Simulation summary

r²SCAN predicts that Nb2Ni (I4/mcm) has a resistivity ρ at 300 K of 60.8 μΩ cm. HSE predicts that Ga3AlP2As2 (P3m1) (P = 4 GPa) has a softest optical mode frequency at q = 0 (negative if unstable) of 54.05 cm-1. HSE gives NiLa3O (Pm-3m) a softest optical mode frequency at q = 0 (negative if unstable) of -62.25 cm-1. r²SCAN predicts that GaYO2Se (P4mm) has a mean high-frequency relative permittivity of 5.042 and a mean long-wavelength refractive index of 2.245.